According to DFT (r2SCAN), orthorhombic Mn3CuO4 (Fmmm, orthorhombic) (remark: doubtful: the cell and its end members may not have kept one structure) has a mixing energy relative to CuO and MnO in the P42/mmc structure of -71.21 meV per atom.